{"compound": "AlRhO3", "space_group": "P63/mmc, No. 194", "system": "temperature: 300", "method": "Boltzmann equation in PET-MAD, on a structure that the potential relaxed and DFT didn't", "fractional contribution of the wave-like channel to κph at T = 300 K from the BTE using a machine-learning potential (MLP) [%]": 0.21, "4-phonon scattering normalised by total scattering for heat-transporting modes at 300 K (phonon Boltzmann equation, MLFF) [%]": 2.6, "MFP below which phonons contribute 50% of κ_lat at 300 K (ML potential, BTE) [nm]": 85.1, "κL along a at 300 K (MLIP, BTE) [W m-1 K-1]": 99.76, "lattice thermal conductivity κb at 300 K from BTE calculations with an ML potential [W m-1 K-1]": 99.76, "κL,c(300 K) from MLIP + phonon BTE [W m-1 K-1]": 30.80}
{"compound": "TaVMn2", "space_group": "Fm-3m, No. 225", "method": "r2SCAN meta-GGA", "shear modulus G [GPa]": 121, "E [GPa]": 313}